r2SCAN meta-GGA gives Li13CuZr7N14 (P3) an E_f of -1.26 eV/atom.
r2SCAN meta-GGA gives Rb2Mg3Mo6O16 (P-3m1) an E_f of -2.27 eV/atom.
r²SCAN+rVV10 gives Mg2Hg8SeS9 (P1, no. 1) an E_f of -0.45 eV/atom.
r2SCAN meta-GGA predicts that Hf3NbC4 (P6_3/mmc, no. 194) has an E_f of -0.93 eV/atom.